| compound | space group | case | method | result |
|---|---|---|---|---|
| Ti$_8$ZnSb$_2$ | P-1, no. 2 | - | r²SCAN | a-axis lattice constant 4.015 Å; b 6.941 Å; lattice parameter c 7.737 Å |
| HfTa$_2$AlC$_2$ | P6$_3$/mmc, no. 194 | Ti$_{\mathrm{Hf}}$ center, dopant: Ti, 12.5% | r²SCAN | a-axis lattice constant 3.139 Å; lattice parameter c 19.15 Å; mean dopant-site bond length (CN = 6) 2.250 Å; volume change per atom -0.665 % |
| Ti2VO5 | C2/c | - | r²SCAN | a-axis lattice constant 10.11 Å; b 5.040 Å; lattice parameter c 7.097 Å |
| monoclinic digallium triselenide | - | Cr$_{\mathrm{Ga}}$ center (site 2 of 2), site fraction 1/12 | HSE06 | a-axis lattice constant 6.758 Å; b 11.87 Å; lattice parameter c 6.686 Å; mean dopant-site bond length (CN = 4) 2.440 Å; volume change per atom 0.730 % |
| Ge$_5$Si | R32, no. 155 | C$_{\mathrm{Si}}$ center, site fraction 1/8 | r²SCAN | a-axis lattice constant 6.812 Å; lattice parameter c 19.49 Å; mean dopant-site bond length (CN = 4) 2.071 Å; volume change per atom -2.300 % |
| W2Pt4Ni3 | C2/m | - | r²SCAN | a-axis lattice constant 8.612 Å; b 3.785 Å; lattice parameter c 7.993 Å; ρ 17.84 g/cc; mean nearest-neighbour distance 2.597 Å; ∠(a, c) of the conventional cell 108.9 ° |
| Ti$_2$NiAl$_3$ | P6$_3$/mmc, no. 194 | - | GGA-PBEsol | a-axis lattice constant 5.100 Å; lattice parameter c 7.761 Å; ρ 4.472 g/cc; mean nearest-neighbour distance 2.569 Å; average distance between Ni and its 6 nearest neighbours 2.442 Å |
| Cd$_2$Hg$_2$SeTe$_3$ | Pmm2, no. 25 | Cu$_{\mathrm{Hg}}$ center, site fraction 1/8 | r²SCAN | a-axis lattice constant 4.522 Å; b 9.072 Å; lattice parameter c 6.414 Å; mean dopant-site bond length (CN = 4) 2.547 Å; volume change per atom -2.438 % |
| Fe2Co | P-3m1 | - | GGA-PBEsol | a-axis lattice constant 3.960 Å; lattice parameter c 2.438 Å |
| CsCeS$_2$ | R-3m, no. 166 | Cl$_{\mathrm{S}}$ center, site fraction 1/14 | GGA-PBEsol | a-axis lattice constant 4.171 Å; lattice parameter c 23.85 Å; mean dopant-site bond length (CN = 3) 2.978 Å; volume change per atom -0.253 % |
| Mo$_2$PtAl$_9$ | R3, no. 146 | Zn$_{\mathrm{Al}}$ center (site 3 of 5), site fraction 1/36 | r²SCAN | a-axis lattice constant 4.919 Å; lattice parameter c 25.97 Å; mean dopant-site bond length (CN = 12) 2.786 Å; volume change per atom -0.112 % |
| TiRu2NiAl2 | P4mm | Sn substituting for Al (next to 5 Al, 4 Ni, 4 Ru and 1 Ti), 1 in 8 | r²SCAN | a-axis lattice constant 3.048 Å; lattice parameter c 8.758 Å; mean dopant-site bond length (CN = 14) 2.800 Å; volume change per atom 1.979 % |
| Nb4O5 | P42/nmc | Ru substituting for Nb, 1 in 16 | r²SCAN | a-axis lattice constant 6.622 Å; lattice parameter c 4.850 Å; mean dopant-site bond length (CN = 5) 2.150 Å; volume change per atom -0.363 % |
| CaAl$_2$SiO$_6$ | Cc, no. 9 | Ni$_{\mathrm{Al}}$ center (6-fold site), site fraction 1/8 | HSE06 | a-axis lattice constant 9.684 Å; b 8.654 Å; lattice parameter c 5.290 Å; mean dopant-site bond length (CN = 6) 2.016 Å; volume change per atom 0.903 % |
| Sc$_2$Zr$_2$BiAs | I4mm, no. 107 | - | r²SCAN | a-axis lattice constant 4.094 Å; lattice parameter c 15.80 Å |
| PtCo$_2$Ir$_2$Al$_5$ | Cm, no. 8 | - | GGA-PBEsol | a-axis lattice constant 7.462 Å; b 4.038 Å; lattice parameter c 8.700 Å; ρ 10.77 g/cc; mean nearest-neighbour distance 2.515 Å; average distance between Ir and its 8 nearest neighbours 2.555 Å |
| SrPtAl6 | P4/mmm | - | r²SCAN | a-axis lattice constant 4.330 Å; lattice parameter c 8.513 Å |
| AgAlS2 | R-3m | - | HSE06 | a-axis lattice constant 3.540 Å; lattice parameter c 21.85 Å |
| Co$_9$Ag$_7$ | P3m1, no. 156 | - | GGA-PBEsol | a-axis lattice constant 2.665 Å; lattice parameter c 34.64 Å |
| Ta$_2$Se | P4/nmm, no. 129 | Rh$_{\mathrm{Ta}}$ center (14-fold site), site fraction 1/16 | rVV10 | a-axis lattice constant 3.382 Å; lattice parameter c 10.31 Å; mean dopant-site bond length (CN = 14) 3.053 Å; volume change per atom -0.549 % |
| Mg$_2$InSbN$_4$ | Pmn2$_1$, no. 31 | Cu$_{\mathrm{Mg}}$ center, site fraction 1/8 | r²SCAN | a-axis lattice constant 6.791 Å; b 5.941 Å; lattice parameter c 5.500 Å; mean dopant-site bond length (CN = 4) 2.055 Å; volume change per atom -0.385 % |
| Ta$_{15}$W | Pm-3m, no. 221 | - | r²SCAN | a-axis lattice constant 6.592 Å |
| Sc$_3$As$_2$Te | P6$_3$/mmc, no. 194 | P$_{\mathrm{Te}}$ center, site fraction 1/8 | r²SCAN | a-axis lattice constant 3.942 Å; lattice parameter c 19.44 Å; mean dopant-site bond length (CN = 6) 2.787 Å; volume change per atom -1.084 % |
| Ni$_6$Cu$_5$Al | Immm, no. 71 | - | r²SCAN | a-axis lattice constant 3.581 Å; b 6.879 Å; lattice parameter c 10.70 Å; ρ 8.776 g/cc; mean nearest-neighbour distance 2.467 Å; minimum interatomic distance 2.459 Å |